Calculated properties

rhombohedral RbCd2BO3BrCl (space group R3) was studied in HSE06, where its computed band gap equals 4.10 eV. monoclinic Ga3PAsSb (space group Cm) was studied in r2SCAN, where its computed band gap equals 0.76 eV. Within LC-ωPBE, cubic Ca2Ge (space group Fm-3m) (-0.75% biaxial strain in the (001) plane) is found to have a computed band gap of 4.77 eV. trigonal ZrGe2O6 (space group P-31m) (+6.75% shear strain between [11-20] and [0001]) was studied in HISS+SOC, where its computed band gap equals 6.03 eV. Within mBEEF, monoclinic BaSr3Mg2AsP3 (space group Cm) is found to have a computed band gap of 1.70 eV. Within HSE06, TaNb3SbN3 (space group Cm) is found to have a computed band gap of 0.00 eV. orthorhombic W3Cr (space group Cmmm) was studied in PBEsol+SOC, where its computed band gap equals 0.00 eV. rhombohedral Cd4PbS4Se (space group R3m) was studied in WC, where its computed band gap equals 1.05 eV. Within r2SCAN, Ti4NbCo5 (space group P4/mmm) (at 4.5 GPa) is found to have a computed band gap of 0.00 eV. Within r2SCAN, orthorhombic V2CoSi2 (space group Immm) is found to have a computed band gap of 0.00 eV. tetragonal TaNbZnNi (space group P4mm) was studied in HSE06, where its computed band gap equals 0.00 eV. BaZn2GeAl (space group I4mm) (on the lattice of BaZn2GeSi) was studied in r2SCAN, where its computed band gap equals 0.00 eV. rhombohedral KCuCl2 (space group R-3m) (+2% biaxial strain in the (0001) plane) was studied in LDA (VWN), where its computed band gap equals 2.94 eV. Within DD-r2SCANH, rhombohedral CdSiBr6 (space group R-3) is found to have a computed band gap of 2.87 eV. Within HSE06, monoclinic Ag2CdSiSe3Te (space group Cm) (-3% biaxial strain in the (100) plane) is found to have a computed band gap of 1.19 eV. cubic HfS2 (space group Pa-3) was studied in N12-SX, where its computed band gap equals 1.36 eV. Experiment gives HfS2 (P-3m1) a band gap of 1.96 eV. tetragonal RbCl2F (space group P4/mmm) (+0.5% uniaxial strain along [100]) was studied in LDA (VWN), where its computed band gap equals 2.35 eV. SrAg2Al2 (space group I4/mmm) was studied in MS-PBEl, where its computed band gap equals 0.00 eV. tetragonal MoV2N (space group P4/nmm) was studied in PBEsol+DMFT, where its computed band gap equals 0.00 eV. trigonal SnPtS4 (space group P-3m1) was studied in HSE06+D3(BJ), where its computed band gap equals 1.63 eV. tetragonal Zn2SSe (space group P-4m2) was studied in GW (G₀W₀@PBEsol), where its computed band gap equals 2.65 eV. Within HSE06, tetragonal Zr2RuIn (space group P4/mmm) (on the lattice of Zr2FeIn) (remark: doubtful: it relaxed to a cell whose proportions differ from the given one's by over 8%) is found to have a computed band gap of 0.00 eV. orthorhombic Cd2Hg3S3Se2 (space group Imm2) (+2.4% biaxial strain in the (001) plane) was studied in HSE12s, where its computed band gap equals 0.77 eV. Mg2SiTe4 (space group I-42m) was studied in PBEsol+SOC, where its computed band gap equals 1.47 eV.